First-principles data

r2SCAN+U gives trigonal CaMgNiF6 in P-31c a Ni local moment of 1.75 μB and a F local moment of 0.03 μB.